Computed values

- P63/mmc Mo2GaC(0001) on I-42d ZnSnP2(110): r2SCAN+rVV10 shortest distance across the interface 2.35 Å, interface dipole barrier 0.178 eV
- R3m MoS2(0001) on Fddd BaAu2P4(001): r2SCAN+rVV10 shortest distance across the interface 2.82 Å
- I4/mmm ZrH2(112) on Fd-3m ZnFe2O4(110): r2SCAN+rVV10 shortest distance across the interface 1.82 Å, interface dipole barrier -1.94 eV
- Pb(111) [Fm-3m]/HfO2(111) [Fm-3m] interface: r2SCAN+rVV10 shortest distance across the interface 3.00 Å, interface dipole barrier 0.227 eV
- Pt6Si5(001) [P2_1/m]/BeS(110) [F-43m] interface, fit 3: r2SCAN+rVV10 shortest distance across the interface 2.20 Å, interface dipole barrier 0.265 eV
- WC(10-10) [P-6m2]/SiO2(10-10) [P3_221] interface, fit 4: r2SCAN+rVV10 shortest distance across the interface 1.41 Å
- Nb3Pt(110) [Pm-3n]/KZnF3(110) [Pm-3m] interface: r2SCAN+rVV10 shortest distance across the interface 2.07 Å, interface dipole barrier -0.663 eV
- Co2FeGa(111) [Fm-3m]/Ge4As2Te7(0001) [R-3m] interface: r2SCAN+rVV10 shortest distance across the interface 2.56 Å, interface dipole barrier -0.0164 eV
- NiGe(011) [Pnma]/CaMg2N2(10-11) [P-3m1] interface: r2SCAN+rVV10 shortest distance across the interface 1.97 Å, interface dipole barrier 2.82 eV
- Ag(111) [Fm-3m]/Nd2O2S(0001) [P-3m1] interface: r2SCAN+rVV10 shortest distance across the interface 2.43 Å, interface dipole barrier 1.06 eV
- Fm-3m YH2(110) on Pnma Pt2Ge3(100): r2SCAN+rVV10 shortest distance across the interface 1.71 Å, ΔΦ (YH2 relative to Pt2Ge3) -2.98 eV
- TiAl3(112) [I4/mmm]/BN(110) [F-43m] interface: r2SCAN+rVV10 shortest distance across the interface 1.95 Å, interface dipole barrier -0.771 eV
- P21/c MoO2(10-1) on R-3m Bi2Te2Se(0001): r2SCAN+rVV10 shortest distance across the interface 3.16 Å, interface dipole barrier 0.110 eV
- Pnma PtSi(100) on P3121 GeO2(10-10): r2SCAN+rVV10 shortest distance across the interface 1.61 Å
- Ima2 Ca2Al2O5(010) on P41212 SiO2(001): r2SCAN+rVV10 shortest distance across the interface 1.60 Å
- PtCoO2(0001) [R-3m]/Ge2Sb2Te5(0001) [P-3m1] interface, fit 2: r2SCAN+rVV10 shortest distance across the interface 2.50 Å, interface dipole barrier 1.01 eV
- RbHoSe2(10-14) [R-3m]/AlPO4(10-10) [P3_121] interface: r2SCAN+rVV10 shortest distance across the interface 2.14 Å
- La(0001) [P6_3/mmc]/YScO3(110) [Pnma] interface: r2SCAN+rVV10 shortest distance across the interface 2.27 Å, interface dipole barrier 1.97 eV
- Cmcm TiSi2(010) on R32 Ga7Te10(01-12): r2SCAN+rVV10 shortest distance across the interface 2.43 Å, interface dipole barrier -1.27 eV
- Im-3m Li(111) on Fddd RuGa2(010): r2SCAN+rVV10 shortest distance across the interface 2.57 Å, interface dipole barrier -2.13 eV
- Pm-3m HfRu(111) on I4/m Ga2Te5(100): r2SCAN+rVV10 shortest distance across the interface 2.54 Å, interface dipole barrier -1.31 eV
- HfRu(111) [Pm-3m]/Ca2AsI(0001) [R-3m] interface: r2SCAN+rVV10 shortest distance across the interface 2.81 Å, interface dipole barrier -0.0949 eV
- Au(100) [Fm-3m]/CrN(100) [Fm-3m] interface: r2SCAN+rVV10 shortest distance across the interface 2.41 Å, interface dipole barrier 1.32 eV
- ZnSb(010) [Pbca]/Cu2O(110) [Pn-3m] interface: r2SCAN+rVV10 shortest distance across the interface 1.99 Å